Simulation summary

According to LDA (VWN), an atomically thin sheet of yttrium chloride (YCl3) (strained -0.75% along both in-plane axes) has a hole effective mass (harmonic mean over directions) of 1.480 m_e.